The neutral oxygen vacancy (next to 1 Nb) in La$_2$NbO$_5$ (I4/m) (32-atom supercell, elemental reference states) was studied in r²SCAN (remark: doubtful), where its defect formation enthalpy ΔH$_f$ equals 4.84 eV.
Within HSE06, a substitutional chlorine impurity at the fluorine site in SnFBr (P2$_1$/m) (substituted fraction x = 1/12) is found to have a calculated largest gap near E$_F$ of 3.457 eV and a calculated HOMO-LUMO gap of 3.457 eV.